{"formula": "baddeleyite-type HfO2", "case": "Sc_Hf-W_Hf associate, charge 0, spin 1/2, about C1 symmetry, nucleus: O with 1 W at 1.98 Å, 1 Hf at 2.06 Å and 1 Sc at 2.09 Å, 1.98 Å from the atom with the most spin", "xc": "PBEsol on HSE06 geometries", "¹⁷O isotropic hyperfine coupling constant [MHz]": 1.20, "¹⁷O anisotropic HFCC A_aniso (A∥ = A_iso + 2A_aniso) [MHz]": -4.18, "CQ(¹⁷O) [MHz]": -2.39, "atomic spin population (Voronoi partitioning) [electrons]": 0.033}
{"formula": "monoclinic ZrO2", "case": "La_Zr-Vac_O associate, charge -2, spin 1/2, on the O site with 3 Zr at a mean 2.09 Å, about C1 symmetry, nucleus: O with 4 Zr at 2.15 to 2.25 Å, 2.2 Å from the atom with the most spin", "xc": "HSE", "¹⁷O isotropic hyperfine coupling constant [MHz]": -0.01, "¹⁷O anisotropic HFCC A_aniso (A∥ = A_iso + 2A_aniso) [MHz]": -4.72, "CQ(¹⁷O) [MHz]": 0.22, "η_EFG": 0.36, "atomic spin population (Voronoi partitioning) [electrons]": 0.057, "spin-up minus spin-down p occupation in the atom's PAW sphere [electrons]": 0.010}
{"formula": "sapphire (Al2O3)", "case": "Ge_Al-Ge_Al associate, charge -1, spin 1/2, about C1 symmetry, nucleus: O with 2 Al at 1.80 to 1.92 Å and 2 Ge at 1.90 to 2.15 Å, 1.9 Å from the atom with the most spin", "xc": "r²SCAN on HSE06 geometries", "remark": "this charge is never the stable one; in a test radical the isotropic part was over 25% off the all-electron value", "¹⁷O isotropic hyperfine coupling constant [MHz]": -31.4, "¹⁷O anisotropic HFCC A_aniso (A∥ = A_iso + 2A_aniso) [MHz]": -10.1}
{"formula": "beta-Ga2O3", "sg": "#12", "case": "Al_Ga-Be_Ga associate, charge +1, spin 1, on the Ga site with 4 O at a mean 1.84 Å and the Ga site with 6 O at a mean 2.00 Å, about C1 symmetry, nucleus: O with 1 Be at 1.80 Å and 2 Ga at 2.16 to 2.18 Å, with the most spin", "xc": "PBEsol on HSE06 geometries", "¹⁷O isotropic hyperfine coupling constant [MHz]": -14.2, "¹⁷O anisotropic HFCC A_aniso (A∥ = A_iso + 2A_aniso) [MHz]": -44.9, "CQ(¹⁷O) [MHz]": -7.83, "atomic spin population (Voronoi partitioning) [electrons]": 0.697}
{"formula": "ZrHfO4", "sg": "#7", "case": "Sr_Hf-W_Hf associate, polar orthorhombic phase, Hf and Zr in alternate (001) planes, charge -2, spin 1, about C1 symmetry, nucleus: O with 1 Zr at 1.97 Å, 1 W at 2.00 Å and 1 Sr at 2.26 Å, 2.0 Å from the atom with the most spin", "xc": "DD-PBE0 on HSE06 geometries", "¹⁷O isotropic hyperfine coupling constant [MHz]": -0.34, "¹⁷O anisotropic HFCC A_aniso (A∥ = A_iso + 2A_aniso) [MHz]": -2.85, "CQ(¹⁷O) [MHz]": -2.75, "atomic spin population (Voronoi partitioning) [electrons]": 0.085}